Simulation summary

AM05 gives the gallium tantalum oxide GaTaO4 (P1) a calculated lowest direct band-gap energy E_dir of 2.979 eV.

hybrid DFT (HSE06) gives Mg2GeO4 (I-42d) a calculated lowest direct band-gap energy E_dir of 5.168 eV. Experiment gives Mg2GeO4 (spinel, Fd-3m) an optical gap of 5.1 eV (film, spectroscopic ellipsometry).